| Compound | Symmetry | Case | Method | Remark | Result |
|---|---|---|---|---|---|
| tetragonal NbSiP | P4/nmm, #129 | neutral vacancy on the Si sublattice, periodic cell with 24 atoms | DFT-LDA | - | near-Fermi-level density of states (DOS, window half-width ≈ 0.4 eV) 0.350 states/eV per atom |
| trigonal Hf2Zr2CN3 | P-3m1, #164 | neutral vacancy on the Zr sublattice, periodic cell with 32 atoms | GGA-PBE | - | near-Fermi-level density of states (DOS, window half-width ≈ 0.4 eV) 0.254 states/eV per atom |
| hexagonal LiMgPt4 | P-6, #174 | neutral Pt-on-Mg antisite defect, periodic cell with 36 atoms | GGA-PBEsol | - | near-Fermi-level density of states (DOS, window half-width ≈ 0.4 eV) 0.634 states/eV per atom |
| HfZr2TiSi4 | Pm | - | r²SCAN+SOC | - | near-Fermi-level density of states (DOS, window half-width ≈ 0.4 eV) 0.307 states/eV per atom |
| trigonal Ta2O3Se | P3m1, #156 | - | optB86b-vdW | - | near-Fermi-level density of states (DOS, window half-width ≈ 0.4 eV) 0.695 states/eV per atom |
| cubic ordered Hf0.75Zr0.25N | Pm-3m, #221 | neutral vacancy on the N sublattice (next to 6 Hf), periodic cell with 32 atoms | GGA-PBEsol | - | near-Fermi-level density of states (DOS, window half-width ≈ 0.4 eV) 0.329 states/eV per atom |
| monoclinic ordered Hf0.5Ti0.5IrSi2 | Pm, #6 | (001) biaxial strain ε_∥ = +2%, ordered-cell indexing | optB88-vdW | - | near-Fermi-level density of states (DOS, window half-width ≈ 0.4 eV) 0.524 states/eV per atom |
| trigonal InBP2 | P3m1, #156 | Si on the In site, 25% Si substitution | GGA-PBE | doubtful | near-Fermi-level density of states (DOS, window half-width ≈ 0.4 eV) 0.204 states/eV per atom |
| Co2Ni2As3P | Pmm2 | - | DFT-LDA | - | near-Fermi-level density of states (DOS, window half-width ≈ 0.4 eV) 0.593 states/eV per atom; highest zone-center phonon frequency of the computed cell 364.2 cm⁻¹ |
| CaF2-type CoSi2 | - | neutral H in an interstitial position, periodic cell with 24 atoms | GGA-PBE | - | near-Fermi-level density of states (DOS, window half-width ≈ 0.4 eV) 0.302 states/eV per atom |
| Si4CGe3 | Amm2 | Sb substituting for Ge (site 2 of 2), 1 in 12 | optB88-vdW | - | near-Fermi-level density of states (DOS, window half-width ≈ 0.4 eV) 0.138 states/eV per atom |
| orthorhombic EuAg4Au | Cmmm, #65 | - | GGA-PBE | doubtful | near-Fermi-level density of states (DOS, window half-width ≈ 0.4 eV) 0.944 states/eV per atom; spin polarization near E_F 56.64 % |
| cubic Rb2BiAsO6 | Fm-3m, #225 | - | GGA-PBEsol | - | near-Fermi-level density of states (DOS, window half-width ≈ 0.4 eV) 0.483 states/eV per atom; Hill shear modulus 83.59 GPa; highest zone-center phonon frequency of the computed cell 533.2 cm⁻¹; mixing energy relative to RbBiO3 and RbAsO3 in the Pm-3m structure -51.40 meV per atom; shear sound speed (polycrystalline) 3.521 km s⁻¹; θ_D from the mean sound velocity 480.2 K |
| MoReS4 | - | 2D sheet | r2SCAN meta-GGA | - | near-Fermi-level density of states (DOS, window half-width ≈ 0.4 eV) 0.384 states/eV per atom |
| monoclinic TiMo2WGe8 | Pm, #6 | - | r2SCAN meta-GGA | - | near-Fermi-level density of states (DOS, window half-width ≈ 0.4 eV) 0.326 states/eV per atom |
| monoclinic NbWSe3Te | Pm, #6 | P on the Se site (site 4 of 6), 16.7% P substitution | vdW-DF-C09 | - | near-Fermi-level density of states (DOS, window half-width ≈ 0.4 eV) 0.419 states/eV per atom |